Q: What does DFT-r2SCAN give for the Ta-W-Os-Au compound Ta12W12Os5Au3 in Im-3?
A: The calculated band gap is 0.00 eV.